compound  case  theory  remark  C_Q(¹⁷O) [MHz]
a-InGaZnO4 obtained at a quenching rate of 3 K ps⁻¹  O atom (bonded to 2 In and 1 Ga; 3.44 Å from the defect) at an O vacancy (charge 0; the missing O was bonded to 1 In and 2 Ga; nearest metals Ga at 1.7 Å, In at 1.9 Å, Ga at 2.4 Å, In at 3.3 Å and Ga at 3.4 Å)  HSE06 on r2SCAN geometries  such values missed their lab check; a learned potential made the glass; the sign means little, as η is near 1  4.52